Simulation summary

[r2SCAN50] Ba5CrN5 [C2/m] (remark: doubtful): calculated widest gap near the Fermi level = 2.033 eV
[PBEsol] CrF4Na2 [P2_1/c], O substituting for F (O_F) (3-fold site), on 1 of 16 sublattice sites: calculated widest gap near the Fermi level = 0.758 eV, calculated gap between filled and empty levels = 0.758 eV